Computed values

1. VSnSe4 [P-3m1]: r2SCAN+rVV10 spin polarization near the Fermi level 71.21 %, largest atomic spin magnetic moment 1.531 Bohr magnetons